First-principles data

Task: estimate the DFT-r2SCAN result for Ba₂MgZn₂ (space group C2/c).
Answer: elastic constant (C44) 6.6 GPa, elastic constant (C55) 7.9 GPa, elastic constant (C66) 7.0 GPa, elastic constant (C15) 4.4 GPa, elastic constant (C25) -1.2 GPa and elastic constant (C35) 2.8 GPa

Q: What does r2SCAN+rVV10 give for C₁₀H₁₄O₃S₂ (space group P2₁)?
A: The elastic constant (C44) is 3.5 GPa, the elastic constant (C55) is 5.2 GPa, the elastic constant (C66) is 7.4 GPa, the elastic constant (C15) is 0.6 GPa, the elastic constant (C25) is 2.1 GPa and the elastic constant (C35) is 3.3 GPa.